Computed values

| formula | case | method | remark | lg of the substrate-to-substrate uptake rate ratio, Mo(110) divided by HfO$_{2}$, T = 150 °C | lg of the substrate-to-substrate uptake rate ratio, Mo(110) divided by HfO$_{2}$, T = 250 °C | lg of the substrate-to-substrate uptake rate ratio, Mo(110) divided by HfO$_{2}$, T = 350 °C |
|---|---|---|---|---|---|---|
| clean Mo(110) vs. amorphous HfO$_{2}$ with 6.7 OH/nm² | initial uptake of tetrakis(dimethylamido)molybdenum with no inhibitor, under 10 Pa of precursor | transition-state theory on r²SCAN+rVV10 (no better than guessing on published processes) | this method missed its lab check on sticking probabilities; first steps on ideal surfaces, not a film's selectivity; one patch of a glass that a learned potential made; this approach missed its lab check on selectivity; uptake on Mo(110) may be too high | 0.0 | 0.0 | 0.2 |